Calculated properties

With r²SCAN+rVV10, we obtain for the reaction Si-CH3 + H2 → Si-H + CH4 of one molecule with one Si-CH3 bond in amorphous carbon-doped silicon oxide (SiCOH) with a methyl/Si molar ratio of one third (represented by Si30C10O55H30) (minimum over the sampled bonds of this type) (remark: this method missed its lab check on reaction energies; the glass is a bond-switching model) a ΔE_rxn (vs. free molecule + empty glass, by-product removed to the gas phase, negative = favourable) of -0.12 eV. Calculations on Cu replacing Ga in β-Ga2O3 (No. 12) (charge 0, spin 1, on the Ga site with 6 O at a mean 2.00 Å, about Cs symmetry, nucleus: Cu with 6 O at 1.94 to 2.05 Å, part of the defect and with the most spin) with DD-PBE0 on HSE06 geometries yield a site spin magnetisation (Voronoi-cell integration) of 1.107 electrons. With rev-vdW-DF2, we obtain for SiClN(C(CH3)(NCH3))(CH3) adsorbed on Si-terminated MnP-type RhSi(011) (axes b < a < c) (remark: this method missed its lab check) a formation energy relative to CH4(g), NH3(g), SiH4(g), HCl(g) and H2(g) of 0.58 eV. With ωB97M-V/SMD//B3LYP-D4, we obtain for the aqueous cleavage of the Si-Si bond of SiH2(OH)-Si(SiH3)2GeH3 (a cluster model of SiGe) by HF (3 further explicit waters, etchant at 1 mol/L, an alternative to the lowest path found, associative path) (remark: this method missed its lab check) a Gibbs energy of activation at 25 °C taken as the largest increase from the reactants or any preceding minimum of 60.7 kJ/mol. Calculations on wurtzite AlN with Ga on 33.3% of the cation sites (stress-free, one quasi-random Al32Ga16N48 cell) with DFT-PBEsol (remark: the same calculation in r2SCAN+rVV10 missed its lab check) yield a kt2 (electromechanical coupling) of 4.3 %. With r²SCAN+rVV10, we obtain for (Mg, Si)-codoped w-AlN with Mg on 16.7% and Si on 16.7% of cation sites ((0001) film, +2% biaxial strain, one Al32Mg8Si8N48 SQS, single-domain) (remark: not checked against measurements) a C11 of 338 GPa, a C12 of 105 GPa, a C13 of 103 GPa, a C33 of 293 GPa and a C44 of 120 GPa. Calculations on the cobalt–strontium neutral-atom pair in isolation (lowest potential curve found, separated-atom asymptote set to zero) with scalar-relativistic LDA (remark: not checked against measurements) yield a pair potential V(r) at r = 0.25 Å of 10435.7 eV, a pair potential V(r) at r = 0.3 Å of 6873.5 eV, a pair potential V(r) at r = 0.35 Å of 4550.7 eV, a pair potential V(r) at r = 0.4 Å of 3147.6 eV, a pair potential V(r) at r = 0.45 Å of 2259.2 eV and a pair potential V(r) at r = 0.5 Å of 1648.7 eV. Calculations on an inhibitor layer of acetic acid (bound by AcOH → C2H3O2* + ½ H2) on bare ruthenium(0001) (1.57 nm² surface unit cell) with RPBE//r²SCAN+rVV10 (remark: r2SCAN+rVV10 missed its lab check on layers' densities and losses) yield a mean reaction energy of the molecules added between 0 and 0.6 per nm² of -0.57 eV, a mean reaction energy of the molecules added between 0.6 and 1.3 per nm² of -0.46 eV, a mean reaction energy of the molecules added between 1.3 and 2.5 per nm² of -0.43 eV, a mean reaction energy of the molecules added between 2.5 and 3.2 per nm² of -0.38 eV, a mean reaction energy of the molecules added between 3.2 and 4.4 per nm² of -0.21 eV and a mean reaction energy of the molecules added between 4.4 and 5.1 per nm² of -0.35 eV. Calculations on a C dangling bond (backed by three Si) (charge -1; 0.9 Å into the 4H-SiC from the interface at the C face (000-1) of 4H-SiC; nearest its centre are C at 0.0 Å, Si at 1.8 Å and Si at 1.8 Å) in a stack of SiO2 on the {0001} faces of 4H-SiC (structural model 4) with PBEsol on HSE06 geometries (remark: atoms' shifts narrowly missed their lab check; one small model of the interface) yield a defect-induced C 1s core-level binding-energy shift without final-state effects, for an individual atom 0.0 Å from the defect centre of -1.69 eV, a defect-induced Si 2p core-level binding energy shift (initial-state approximation, mean of 2 atoms at 1.8 Å from the defect centre, lower-valued of 2 groups there) of -0.87 eV, a defect-induced initial-state Si 2p binding-energy shift for one atom 1.8 Å from the defect center (higher-valued of 2 site types at that distance) of -0.80 eV, a defect-induced C 1s core-level binding energy shift (initial-state approximation, mean of 2 atoms at 3.0 Å from the defect centre, lower-valued of 2 groups there) of -0.61 eV, a mean defect-induced chemical shift of the carbon 1s binding energy (initial state, 3 atoms, higher-valued of 2 environments at 3.0 Å from the defect centre) of -0.55 eV and a defect-induced Si 2p core-level binding-energy shift without final-state effects, for an individual atom 3.0 Å from the defect centre of -0.46 eV. With DFT (r2SCAN), we obtain for Ca diffusing interstitially in 3C-SiC (path: the lowest for long-range travel, charge +2) (remark: a rival form or path lies close; not checked against measurements) a ΔP_min, lowest principal value of the transition-state elastic dipole tensor less the orientational average of the ground-state one (P > 0 for expansion) of -11.2 eV, a middle principal value of the elastic dipole difference between the transition state and the orientational average of the ground state, positive for expansion of -4.1 eV and a largest eigenvalue of ΔP_ij = P_ij(saddle) − ⟨P_ij(ground state)⟩ averaged over orientations (positive for lattice expansion) of 19.4 eV. With transition-state theory on r²SCAN+rVV10, we obtain for (cyclopentadienyl)trimethoxohafnium adsorbed on OH-terminated wz-CoO(0001), 5.7 bridge-bonded OH per nm², a model for cobalt's native oxide (1.40 nm² surface unit cell) (remark: not checked against measurements; includes a rearrangement of the surface) an Arrhenius activation energy E_a,des for desorption of the intact molecule, T = 250 °C of 2.15 eV, a log10 of the pre-exponential factor for molecular desorption in s⁻¹ at 250 °C of 23.6, a lg(k_des/s⁻¹), molecular desorption, T = 150 °C of -2.0, a lg(k_des/s⁻¹), molecular desorption, T = 250 °C of 2.9, a lg(k_des/s⁻¹), molecular desorption, T = 350 °C of 6.2 and a lg(k_des/s⁻¹), molecular desorption, T = 450 °C of 8.6. Calculations on B at the Σ17 (530)[001] symmetric tilt grain boundary in bcc Mo (1.15 solute atoms per nm²) with DFT (r2SCAN) (remark: this method missed its lab check) yield a segregation energy at the most stable site, relative to the most stable site in bulk Mo (negative = bound) of -3.23 eV. Calculations on a freestanding 0.64-nm-thick (110)-oriented thin film of IrAl (No. 221) (3 atomic planes, ordered array of 7.9 H adatoms per nm² on the upper surface, at 300 K, current flow in the [001] direction) with RPBE on rescaled r²SCAN geometries (remark: not checked against measurements) yield a width-normalised Sharvin conductance G_Sh/W of 7.47 G₀/nm, a ballistic Landauer conductance per cross-sectional area G/A of 0.900 ×10¹⁵ S/m², a (G_bal/A)/(G_bal/A)_bulk of 2.61, an electrical conductivity normalized to the bulk value for the same constant relaxation time of 1.99 and a ballistic conductance relative to the clean film along the same crystal direction of 0.864. With DFT (LDA), we obtain for (Li, Al)-codoped w-ZnO with Li on 4.17% and Al on 4.17% of cation sites (single-domain, fully relaxed Zn44Li2Al2O48 supercell, one special quasi-random structure) (remark: not checked against measurements) an e33 of 1.30 C/m², an e31 of -0.68 C/m², an e15 of -0.52 C/m² and an effective e31 of a clamped film of -1.34 C/m². Calculations on the reaction Hf(NMe2)4 → Hf(NMe2)3* + NMe2* (Hf(NMe2)4 = tetrakis(dimethylamido)hafnium) at a full inhibitor layer of (dimethylamino)trimethylsilane (bound by SiMe3(NMe2) + H* → SiC3H9* + C2H7N; 2.7 per nm²), less one molecule per cell, on a-MoO3 surface (4.1 OH nm⁻²) representing the native oxide of molybdenum (1.46 nm² surface unit cell) with rev-vdW-DF2//r²SCAN+rVV10 (remark: not checked against measurements; one patch of a glass that a learned potential made) yield a ΔE_r for forming the adsorbed products from the non-interacting reactants of -0.75 eV. Calculations on a Ga atom (bonded to 4 O; 3.48 Å from the defect) at an O vacancy holding two H (charge +2; as one H on metal and a hydroxyl; the missing O was bonded to 1 In and 2 Ga; nearest metals In at 2.0 Å, Ga at 2.2 Å, Ga at 2.2 Å, Ga at 3.2 Å and In at 3.3 Å) in amorphous In-Ga oxide (In:Ga = 1:1) with LAK on r²SCAN geometries (remark: such values missed their lab check; a learned potential made the glass; the structure isn't a minimum in HSE06) yield a nuclear quadrupole coupling constant C_Q of ⁷¹Ga of -18.9 MHz.